Calculated properties

a mean-field microkinetic model on rev-vdW-DF2 (worse than guessing on published processes) run on Ru(CH2CHCHCH2)(PhEt)/purge/O₂/purge/H₂/purge sequence for thermal ALD of Ru on Ru(101̄1), doses: 10 Pa for 2 s then 100 Pa for 10 s then 100 Pa for 10 s, with 5 s purges, PhEt: ethylbenzene (remark: this model missed its lab check; the precursor already loosens a ligand as it lands; the model has no sink for the precursor's carbon, so any that stays limits growth; saturation is unsure, as dense layers rebuild the surface; no growth of Ru; that may be false, as this functional puts deposition too far uphill) finished: net Ru loading per cycle at T = 100 °C = 0.14 atoms/nm²